Within r2SCAN, the BaIrSbO6(10-11) surface [P312] (2 O termination above Sb, from the bulk band edges) is found to have an ionization energy of 5.61 eV. The (010) surface of Ag2S2O7 [P-1] (ending in O over O, from the bulk band edges) was studied in HSE06, where its ionization energy equals 8.36 eV. the rock-salt aluminum nitride(210) surface (AlN termination above AlN, from the bulk band edges) was studied in HSE06, where its ionization energy equals 5.62 eV. As measured, AlN (P63mc) has an ionisation energy of 9.5 eV (air-exposed epitaxial film, unchanged after sputter and anneal, synchrotron ARUPS). the HfVF6(100) surface [Fm-3m] (half a plane of F termination above HfVF4, 2 F and HfVF4, from the bulk band edges) was studied in HSE06, where its ionization energy equals 5.95 eV. Within HSE06, the C10H15CaNO9P2(010) surface [P-1] (2 H (out of 3 H) termination above O, H, H (out of 3 H), H2O2, H, C2H and C4HO4, from the bulk band edges) is found to have an ionization energy of 6.82 eV. Within HSE06, the CuInSnSe4(100) surface [I-4] (Se termination above half a plane of Se and CuInSn, from the bulk band edges) is found to have an ionization energy of 6.32 eV. Within r2SCAN, the (103) surface of CaMn2P2 [I4/mmm] (ending in Mn over P, from the bulk band edges) is found to have an ionization energy of 3.64 eV. The (010) surface of Cu2CdGeSe2S2 [Fmm2] (ending in half a plane of Cu over Se, from the bulk band edges) was studied in HSE06, where its ionization energy equals 5.91 eV. the SrLa3MgAlO8(100) surface [Amm2] (half a plane of O termination above La2MgO2, from the bulk band edges) was studied in HSE06, where its ionization energy equals 6.60 eV. The (311) surface of DyPtSb [F-43m] (ending in Pt over Sb, from the bulk band edges) was studied in HSE06 (remark: 4f levels left out), where its ionization energy equals 4.48 eV. Within HSE06, the Sr14Al8Ge3(10-11) surface [R-3] (half a plane of Sr termination above Al, from the bulk band edges) is found to have an ionization energy of 2.99 eV. Within r2SCAN, the monoclinic zinc metasilicate pyroxene(100) surface (half a plane of Zn termination above 2 O, from the bulk band edges) is found to have an ionization energy of 6.51 eV. Within r2SCAN, the (10-14) surface of Tl2Zr3OF12 [R-3m] (ending in half a plane of F over half a plane of F and F, from the bulk band edges) is found to have an ionization energy of 7.88 eV. Within HSE06, the TeSeO4(010) surface [Cc] (O termination above TeO2, from the bulk band edges) is found to have an ionization energy of 7.93 eV. Within r2SCAN+rVV10, the CH5B9Br5Cs(001) surface [P4/nmm] (half a plane of Cs termination above Br, from the bulk band edges) is found to have an ionization energy of 5.23 eV. A (100) slab of cesium tetrathiomolybdate (Cs2MoS4) [Pnma] (CsS termination above CsS2, from the bulk band edges) was studied in HSE06, where its ionization energy equals 5.63 eV.